Calculated properties

When YTaO4 (Cmc21) (-1.5% uniaxial strain along [001]) is calculated with PBEsol (remark: doubtful), the mean electron effective mass is 1.68 m_e.